Simulation summary

DFT (r2SCAN) predicts that an O atom (bonded to 1 In, 1 Ga and 1 Zn; 2.89 Å from the defect) at interstitial H (charge -1; as H on metal; nearest metals Zn at 1.7 Å, In at 1.9 Å, Ga at 3.1 Å, Ga at 3.4 Å and Zn at 3.4 Å) in a-InGaZnO4 at a low density of 5.53 g/cm³ (remark: such values missed their lab check; a learned potential made the glass; usually not the lowest form at this charge) has a C_Q(¹⁷O) of 5.11 MHz and an electric field gradient asymmetry parameter of 0.53. LAK on r2SCAN geometries predicts that a Ga atom (with a share of the trapped electrons; neighbours O at 1.88, 1.90 and 1.91 Å; nearest metal Ga at 2.49 Å; 3.48 Å from the defect) at interstitial H (charge -1; as a hydroxyl; nearest metals Ga at 2.6 Å, Ga at 2.6 Å, Ga at 2.8 Å, Ga at 2.8 Å and Ga at 2.9 Å) in amorphous Ga2O3 (remark: such values missed their lab check; a learned potential made the glass; metals trap two of the electrons, and in HSE06 such forms are almost never as stable as charge +1) has a nuclear quadrupole coupling constant C_Q of ⁷¹Ga of -26.2 MHz and an electric field gradient asymmetry parameter of 0.50. harmonic transition-state theory on optB88-vdW//rev-vdW-DF2 predicts that the reaction cyclo[C(CHCH)CHCHCHCHCH]* + O* → cyclo[C(CHC)CHCHCHCHCH]* + OH* on Ru(0001) (remark: the same calculation in rev-vdW-DF2 missed its lab check on barriers) has a log10 of the forward rate constant in s⁻¹ at 200 °C, per site at unit coverages of -1.6, a log10 of the forward rate constant in s⁻¹ at 300 °C, per site at unit coverages of 1.1, a log10 of the forward rate constant in s⁻¹ at 400 °C, per site at unit coverages of 2.9 and a log10 of the reverse rate constant in s⁻¹ at 300 °C, per site at unit coverages of 4.9. HSE06 on r2SCAN geometries gives an In atom (bonded to 4 O and 1 H; to 5 O without the defect; 1.89 Å from the defect) at an O vacancy holding one H (charge -1; as H on metal; the missing O was bonded to 3 In and 1 Ga; nearest metals Ga at 1.6 Å, In at 2.2 Å, In at 2.4 Å, In at 2.5 Å and Ga at 3.4 Å) in amorphous 2:1:2 indium-gallium-zinc oxide (remark: such values missed their lab check, which had only other elements; a learned potential made the glass; the structure isn't a minimum in HSE06; it may ionize in a larger cell; metals trap two of the electrons, and in HSE06 such forms are almost never as stable as charge +1) a quadrupole coupling constant C_Q of ¹¹⁵In of 192 MHz. B2GP-PLYP-D3(BJ)//ωB97X-D3(BJ) gives dissociative attachment (e + CI → C⁻ + I, gas phase) (remark: not checked against measurements) a minimum energy thermochemically required for the reaction at 0 K of 1.41 eV. PBE0-D3(BJ)/SMD//B3LYP-D4 with 12 explicit outer waters gives the aqueous equilibrium [Fe(CN)3(H2O)3] + CN⁻ ⇌ [Fe(CN)4(H2O)2]⁻ + H2O (ligand, in any protonation state: cyanide) (remark: the same calculation in ωB97M-V/SMD missed its lab check; the method's mean absolute error on like measurements is 2.2 log units) a common logarithm of the equilibrium binding constant at 25 °C of 9.4. PBE0-D3(BJ)/SMD//B3LYP-D4 predicts that the Ge(OSiH3)(SiH3)2-SiH3 + H2O2 reaction in water (Ge–Si bond oxidation, cluster model of SiGe under native oxide) (stepwise oxidation mechanism, 3 additional explicit waters, etchant concentration 1 mol/L) (remark: this method missed its lab check; ωB97M-V's barriers for Ge and SiGe are far above those from measured etch rates) has a free energy of activation ΔG_act (25 °C, max. rise from reactants or any prior minimum) of 98.1 kJ mol⁻¹ and a log10(k_Eyring/s⁻¹) per bond at 25 °C with 1 mol/L etchant of -4.4. DFT (r2SCAN) predicts that an O atom (bonded to 1 In, 1 Ga and 1 Zn; 2.25 Å from the defect) at interstitial H (charge +1; as a hydroxyl; nearest metals Zn at 2.5 Å, Zn at 2.5 Å, In at 2.7 Å, Ga at 2.9 Å and Zn at 3.0 Å) in amorphous In-Ga-Zn oxide (In:Ga:Zn = 1:3:6) (remark: such values missed their lab check; a learned potential made the glass; the structure isn't a minimum in HSE06) has a C_Q(¹⁷O) of 3.97 MHz and an electric field gradient asymmetry parameter of 0.25. a collision-limit estimate on CCSD(T)//PBE0-D3(BJ) predicts that the gas-phase reaction [PbH2]2 → 2 PbH2 (remark: not checked against measurements) has a maximum possible log10 k∞ at 200 °C, k∞ in s⁻¹ of 2.2, a maximum possible log10 k∞ at 300 °C, k∞ in s⁻¹ of 4.7 and a maximum possible log10 k∞ at 400 °C, k∞ in s⁻¹ of 6.5. HISS predicts that the Nb_i defect in Si-I (M_tot = 1 μ_B at q = 0, M_tot = 0 μ_B at q = -1) (remark: such barriers missed their lab check, and real ones can be far lower) has a ΔE_b for electron capture, q = 0 (classical, from potential energy curves along the configuration coordinate) of 0.03 eV and an electron capture barrier from Marcus theory (initial charge state 0) of 0.02 eV. ωB97X-D3(BJ) gives gaseous c-Si5H10⁺ (doublet, cation of: cyclopentasilane) a zero-point energy correction of 2.328 eV. r2SCAN+rVV10 predicts that an unsupported (112) thin film of I41/amd anatase TiO2 with a thickness of 6 metal-atom layers (surface loading of 1 HCl for every 29 Å² of each face) (remark: not checked against measurements; these methods wrongly put other TiO2 phases below rutile) has an E_rel (refs. bulk P42/mnm rutile and free HCl, 0 K) of 132.7 meV per cation and a total energy of the uncleaved crystal relative to that of bulk rutile (space group P42/mnm) of -4.3 meV per cation. ωB97M-V//ωB97X-D3(BJ) predicts that the gas-phase ion-pair formation e⁻ + Ti(NH2)(NMe2)2 → Ti(NMe2)2⁺ + NH2⁻ + e⁻ (remark: not checked against measurements) has a minimum energy thermochemically required for the reaction at 0 K of 9.16 eV. r2SCAN-D4//ωB97X-D3(BJ) predicts that the gas-phase dissociative electron attachment e⁻ + GeMe2F → GeMeF⁻ + CH3 (remark: not checked against measurements) has a minimum energy thermochemically required for the reaction at 0 K of 0.87 eV. ωB97M-V/C-PCM//B3LYP-D4 gives the attack of HF on Si(OH)3-OAl(OH)2(H2O) (a cluster representing aluminum silicate) that breaks the Si–O bond in water (3 additional explicit waters, etchant concentration 1 mol/L, associative mechanism, alternative to the lowest-energy path located) (remark: this method missed its lab check; the metal has fewer neighbors than in many solids, so may react far more easily than its film; the metal may hold too few waters; forms with a further bridge, which can be much lower, were left out) a free energy of activation ΔG_act (25 °C, max. rise from reactants or any prior minimum) of 78.2 kJ mol⁻¹. r2SCAN-D4//ωB97X-D3(BJ) gives dissociative electron capture by gaseous LaCl3(OH2) to form the LaCl3⁻ anion and neutral H2O (remark: not checked against measurements) a minimum energy thermochemically required for the reaction at 0 K of -0.52 eV. LAK on r2SCAN geometries gives an O atom (bonded to 3 In and 1 Ga; to 2 In and 1 Ga without the defect; 2.71 Å from the defect) at an O vacancy holding one H (charge -1; as H on metal; the missing O was bonded to 3 In and 1 Ga; nearest metals In at 1.7 Å, Ga at 2.2 Å, In at 2.2 Å, Ga at 2.5 Å and Ga at 3.5 Å) in amorphous In-Ga-O with In:Ga = 2:1 (remark: such values missed their lab check; a learned potential made the glass; metals trap two of the electrons, and in HSE06 such forms are almost never as stable as charge +1; the sign means little, as η is near 1) a C_Q(¹⁷O) of -1.90 MHz. DFT (r2SCAN) gives Hf0.5Zr0.5O2 in the centrosymmetric, antipolar orthorhombic Pbca structure (lattice-matched to the polar phase's (001) plane under -3% biaxial strain, own minimum-energy orientation, cation disorder from a single Hf16Zr16O64 SQS) (remark: not checked against measurements) a calculated E_g of 4.55 eV. HSE06 ΔSCF on r2SCAN geometries gives a metal with a share of the trapped electrons at an O vacancy (charge 0) in amorphous In-Zn-O with In:Zn = 1:5 (remark: not checked against measurements; a learned potential made the glass; some sites may ionize in a larger cell) a ΔE_B(In 3d) relative to the In average in the defect-free film (mean of 5 sites where the atom is In) of -0.25 eV, a minimum In 3d core-level shift (CLS) across 5 In sites, referenced to the mean In binding energy in the defect-free film of -0.58 eV, an In 3d chemical shift with respect to the average In 3d binding energy in the defect-free film, highest of 5 sites where that atom is indium of 0.11 eV, an intersite spread in the chemical shift of the In 3d photoelectron binding energy (1σ, restricted to the 5 sites where that atom is In) of 0.28 eV, a ΔE_B(Zn 2p) relative to the Zn average in the defect-free film (mean of 9 sites where the atom is Zn) of -0.11 eV and a minimum Zn 2p core-level shift (CLS) across 9 Zn sites, referenced to the mean Zn binding energy in the defect-free film of -0.65 eV. HISS gives a V_N–S complex near the Si(001)/Si3N4 interface (distance from interface 1 into the Si: 0.1 Å) (remark: one site in one model; one charge is only metastable; the same calculation in HSE06 missed its lab check) a trap energy E_T − E_V for the +1/0 transition, referenced to the Si valence band of 1.54 eV and a trap energy E_T − E_V for the 0/-1 transition, referenced to the Si valence band of 1.69 eV. RPBE//rev-vdW-DF2 predicts that the reaction Al(N(CH3)2)(CH3)* → Al(N(CH3)2)* + CH3* on Mo(110) has a reaction barrier measured from the adsorbed reactant of 0.85 eV. transition-state theory on HSE06-D3(BJ)//r2SCAN+rVV10 gives the reaction O-H* + MoO2Cl2 → O-MoO2Cl* + HCl at a full inhibitor layer of trimethoxy(propyl)silane (bound by Si(nPr)(OMe)3 + H* → SiC5H13O2* + CH4O; 2.5 per nm²), less one molecule per cell, on a-HfO2 (6.7 OH/nm²) (1.19 nm² surface unit cell, gas-phase pressure of 10 Pa) (remark: not checked against measurements; one patch of a glass that a learned potential made; the separated products may be too high; with estimated vibrations) a −k_B d ln k_des/d(1/T) of the gaseous product at 400 °C of 0.37 eV and a log10 of the rate coefficient for desorption of the gaseous product in s⁻¹ at 400 °C of 12.9. transition-state theory on r2SCAN+rVV10 predicts that the reaction Hf(OtBu)4 → Hf(OtBu)3* + OtBu* (Hf(OtBu)4 = tetrakis(tert-butoxo)hafnium) on clean Pt(111) surface (1.67 nm² surface unit cell, gas-phase pressure of 10 Pa) (remark: this method missed its lab check on sticking probabilities; its electronic state is in doubt; the product can fall back, so it assumes a further step that takes 1 s; the saddle may be that of another motion; with estimated vibrations) has a log10 of the net rate per site in s⁻¹ at 150 °C, for this reaction in the absence of competing ones of -0.2, a log10 of the net rate per site in s⁻¹ at 250 °C, for this reaction in the absence of competing ones of -0.3, a log10 of the net rate per site in s⁻¹ at 350 °C, for this reaction in the absence of competing ones of -0.4 and a log10 of the net rate per site in s⁻¹ at 450 °C, for this reaction in the absence of competing ones of -0.4. rev-vdW-DF2 gives a substitutional Hf impurity at a lattice site 2.2 Å beneath the (111) surface of Ir (remark: this method missed its lab check on pure metals) a substitution energy of Hf for Ir relative to bulk Hf and bulk Ir of -3.14 eV and an E_seg (vs. equivalent site 4.4 Å deep, negative when this site is preferred) of -0.66 eV.